Simulation summary

Formula; Symmetry; Case; Theory; Remark; Heat of formation [eV per atom]
Ca4Pt2Pd; R-3m; -; DFT-r2SCAN; -; -0.84
Hf2TaRh3Zn6; Cmm2; -; DFT-r2SCAN; -; -0.37
Sb2CrS6; C2/m; two-dimensional (2D) nanosheet, 1 layer; BEEF-vdW; doubtful: it includes the strain energy of another functional's geometry; -0.29
SrCaMg4Al4N8; P1; -; DFT-PBEsol; -; -1.18